We ran r²SCAN on BaSiP2O8 (space group C2/m) (remark: without LO-TO splitting) and found that its highest phonon wavenumber at q = 0 (without LO–TO splitting) is 1215 cm-1.
When SrHOI (space group P63mc) is calculated with LDA (remark: doubtful: it includes the strain energy of another functional's geometry), the formation energy from the elements is -2.15 eV per atom.
We ran r²SCAN on TcKRb2O4 (space group I-4) (5 GPa) and found that its unit cell dimension a is 6.303 angstrom, its lattice parameter c is 7.135 angstrom, its density is 4.358 g/cm^3, its average nearest-neighbor distance ⟨dNN⟩ is 2.127 angstrom, its minimum first-shell distance around Rb is 2.676 angstrom and its longest Rb bond length in the first coordination shell is 2.793 angstrom.
We ran GGA-PBEsol on IrTi2Si2 (space group P4/mbm) (remark: without LO-TO splitting) and found that its highest phonon wavenumber at q = 0 (without LO–TO splitting) is 485 cm-1.
When ZnCdS2 (space group R3m) (under uniaxial strain of -0.8% in the [0001] direction) is calculated with GGA-PBEsol, the energy relative to the unstrained structure is 0.476 meV/atom and the σ (uniaxial, tension positive) is -0.748 GPa.
When Cr2Ti3Si2C7 (space group R3m) is calculated with r²SCAN+rVV10, the magnetization M is 0.28 μ_B/atom.
We ran optB88-vdW on ZrCaO3 (space group Pm-3m) (with the lattice vectors of CaGeO3) (remark: doubtful: the result may have an error that comes from the set-up or the analysis; without LO-TO splitting) and found that its highest phonon wavenumber at q = 0 (without LO–TO splitting) is 1024 cm-1.
When W2GeSi3 (space group P4/nmm) is calculated with AM05, the mean density of states in a window of roughly ±0.4 eV centred on EF is 0.160 states/eV per atom.
We ran HSE06 on BiAu3Se4 (space group C2/m) (with the lattice vectors of Ag3BiSe4) and found that its mean density of states in a window of roughly ±0.2 eV centred on EF is 0.141 states/eV per atom.
We ran GGA-PBEsol on Cu2Si (space group P-62m) and found that its compression modulus is 157 GPa.
When D03 AlCu3 (under uniaxial strain of +1% in the [001] direction) is calculated with LDA, the volume is 11.7 Å³ per atom.
We ran GGA-PBEsol on Ta2ZrHfSi2 (space group Cm) (remark: without LO-TO splitting) and found that its highest phonon wavenumber at q = 0 (without LO–TO splitting) is 400 cm-1.